Calculated properties

When the ZrAs/ZnO (0001) contact is calculated with r2SCAN, the interface energy per unit area is -3.16 J/m^2.